Q: What does HSE06 on r²SCAN geometries give for a Zn atom (bonded to 3 O; 3.21 Å from the defect) at an O vacancy holding one H (charge -1; as H on metal; the missing O was bonded to 1 In and 2 Ga; nearest metals Ga at 1.6 Å, Ga at 1.8 Å, In at 2.3 Å, Zn at 3.2 Å and Zn at 3.2 Å) in InGaZnO4 in a low-density amorphous state at 4.75 g/cm³ (remark: such values missed their lab check; a learned potential made the glass; metals trap two of the electrons, and in HSE06 such forms are almost never as stable as charge +1)?
A: The nuclear quadrupole coupling constant C_Q of ⁶⁷Zn is 51.7 MHz.

Q: What does r2SCAN meta-GGA give for a Zn atom (bonded to 4 O; 3.66 Å from the defect) at an O vacancy holding one H (charge -1; as H on metal; the missing O was bonded to 2 Ga and 1 Zn; nearest metals Ga at 1.8 Å, Zn at 1.9 Å, Ga at 2.7 Å, Ga at 3.1 Å and Ga at 3.4 Å) in a-In–Ga–Zn–O with cation ratio In:Ga:Zn = 1:1:4 (remark: such values missed their lab check; a learned potential made the glass; it may ionize in a larger cell; metals trap two of the electrons, and in HSE06 such forms are almost never as stable as charge +1)?
A: The nuclear quadrupole coupling constant C_Q of ⁶⁷Zn is 22.6 MHz and the EFG asymmetry parameter η is 0.46.

Q: What does HSE06 on r²SCAN geometries give for a Zn atom (bonded to 5 O; 2.28 Å from the defect) at interstitial H (charge +1; as a hydroxyl; nearest metals Zn at 2.2 Å, Zn at 2.3 Å, In at 2.7 Å, In at 2.8 Å and Zn at 2.9 Å) in amorphous In-Zn oxide (In:Zn = 1:3) (remark: such values missed their lab check; a learned potential made the glass)?
A: The nuclear quadrupole coupling constant C_Q of ⁶⁷Zn is 17.6 MHz.